compound & system & functional & result \\
\hline
second intermediate of Si–Si bond scission in SiH$_2$(SiH$_3$)–SiH$_3$ (Si cluster model) by aqueous HF$_2$⁻ & 6 further explicit waters, etchant at 1 mol/L, associative path; at this point: with the bond broken and a new group on the center & ωB97M-V/SMD//B3LYP-D4 & IAO partial charge of the central Si 0.88 e; net atomic charge of the leaving Si from IAO population analysis -0.28 e; Wiberg bond index of the newly formed Si–F bond 0.56 \\
second intermediate in the aqueous cleavage of the Si-Si bond of SiH3-SiH3 (a cluster model of silicon) by water & 4 further explicit waters, in pure water, associative path; at this point: with the bond broken and a new group on the center & ωB97M-V/SMD//B3LYP-D4 & IAO partial charge of the central Si 1.01 e; net atomic charge of the leaving Si from IAO population analysis -0.16 e; Wiberg bond index of the newly formed Si–O bond 0.73 \\
second intermediate along the reaction coordinate for Si–Ge cleavage by OH⁻ in water (SiGe modeled as a Si(GeH$_3$)(OH)$_2$-GeH$_3$ cluster) & 4 further explicit waters, etchant at 1 mol/L, associative path; at this point: with the bond broken and a new group on the center & ωB97M-V/SMD//B3LYP-D4 & IAO partial charge of the central Si 1.54 e; net atomic charge of the leaving Ge from IAO population analysis -0.37 e \\
third transition state in the aqueous cleavage of the Si-Si bond of SiH(OH)-Si on an edge of a ten-atom cage cut from silicon and capped with H, as on a (100) face (a cluster model of silicon) by water (helped by H3PO4) & 3 further explicit waters, etchant at 1 mol/L, associative path; at this point: 2 H transfers & ωB97M-V/SMD//B3LYP-D4 & IAO partial charge of the central Si 1.24 e; net atomic charge of the leaving Si from IAO population analysis -0.23 e \\